First-principles data

Calculations on Mo4Rh8Co3Ni [Cm] with HSE06 (remark: doubtful: it includes the strain energy of another functional's geometry) yield a mixing enthalpy with respect to Amm2 MoRh2Co and Amm2 MoRh2Ni of -13.16 meV atom⁻¹.